Mo4Co3 (P6/mmm) by LDA => E_form -0.03 eV/atom